Computed values

Compound & Symmetry & Method & Calculated SOC-corrected band gap [eV] \\
\hline
BaEu2PtO5 & P-4b2 & r2SCAN & 0.00 \\
EuCu2Sb2 & P4/nmm & r2SCAN & 0.00 \\
Hg2SeS & I-42d & r2SCAN+rVV10 & 0.00 \\
Ag2BiAsSe4 & Imma & r2SCAN & 0.00 \\